At the DFT (PBEsol) level, BaBiPO6 (#149) shows a ΔHf of -1.91 eV/atom. According to PET-OMat-S (machine-learned potential), Li3Cu3P2S8 (#1) has a V/N of 18.6 Å^3/atom.